Computed values

| crystal | symmetry | theory | result |
|---|---|---|---|
| LiInSnSe4 | I-4 | at 0 K, r²SCAN+rVV10 | maximum clamped Pockels coefficient r^S 5.77 pm/V; largest n³r at constant strain 85.1 pm/V; clamped n³r/ε in the optimal direction (ε parallel to the applied field) 9.76 pm/V |
| CsNaAsH | P3m1 | at 0 K, r²SCAN+rVV10 | maximum clamped Pockels coefficient r^S 5.06 pm/V; largest n³r at constant strain 48.0 pm/V; clamped n³r/ε in the optimal direction (ε parallel to the applied field) 6.36 pm/V |
| NaLi3MoO5 | Cc | at 0 K, r²SCAN+rVV10 | maximum clamped Pockels coefficient r^S 4.18 pm/V; constant-strain EO figure of merit n³r in the most favorable direction 29.2 pm/V; maximum clamped n³r/ε (ε along the applied field) 2.16 pm/V |
| HgI2 | I-42d | at 0 K, r²SCAN+rVV10 | maximum clamped Pockels coefficient r^S 31.69 pm/V; largest n³r at constant strain 387.5 pm/V; clamped n³r/ε in the optimal direction (ε parallel to the applied field) 24.27 pm/V |
| Ag3AsI6 | P-3 | at 0 K, the Pockels tensor | maximum clamped Pockels coefficient r^S 0.00 pm/V; clamped n³r/ε in the optimal direction (ε parallel to the applied field) 0.00 pm/V; largest n³r at constant strain 0.00 pm/V |
| Cs2ZrO2F2 | I4/mmm | at 0 K, the Pockels tensor | maximum clamped Pockels coefficient r^S 0.00 pm/V; clamped n³r/ε in the optimal direction (ε parallel to the applied field) 0.00 pm/V; largest n³r at constant strain 0.00 pm/V |
| Cs2KSbF6 | R3 | at 0 K, r²SCAN | maximum clamped Pockels coefficient r^S 3.62 pm/V; constant-strain EO figure of merit n³r in the most favorable direction 13.1 pm/V; maximum clamped n³r/ε (ε along the applied field) 1.58 pm/V |
| CaBeSiO4 | I-4 | at 0 K, r²SCAN | maximum clamped Pockels coefficient r^S 2.31 pm/V; constant-strain EO figure of merit n³r in the most favorable direction 10.6 pm/V; maximum clamped n³r/ε (ε along the applied field) 1.07 pm/V |
| AgInSiTe4 | I-4 | at 0 K, r²SCAN+rVV10 | maximum clamped Pockels coefficient r^S 7.40 pm/V; largest n³r at constant strain 221.3 pm/V; clamped n³r/ε in the optimal direction (ε parallel to the applied field) 18.71 pm/V |
| LiLaSiS4 | Ama2 | at 0 K, r²SCAN+rVV10 | maximum clamped Pockels coefficient r^S 2.86 pm/V; constant-strain EO figure of merit n³r in the most favorable direction 33.9 pm/V; maximum clamped n³r/ε (ε along the applied field) 3.12 pm/V |
| NaThMnH6 | F-43m | at 0 K, r²SCAN | maximum clamped Pockels coefficient r^S 11.28 pm/V; constant-strain EO figure of merit n³r in the most favorable direction 198.9 pm/V; maximum clamped n³r/ε (ε along the applied field) 11.87 pm/V |
| Zn2NBr | I-42d | at 0 K, r²SCAN | maximum clamped Pockels coefficient r^S 8.05 pm/V; constant-strain EO figure of merit n³r in the most favorable direction 90.7 pm/V; maximum clamped n³r/ε (ε along the applied field) 5.93 pm/V |